| compound | symmetry | theory | formation energy [eV/atom] |
|---|---|---|---|
| Hf2Co3GeSi3 | Amm2 | MACE-MPA-0 (machine-learned potential) | -0.50 |